Simulation summary

Cu2O (space group Pn-3m) was studied in r2SCAN, where its VB1–VB2 splitting equals 0.00 eV.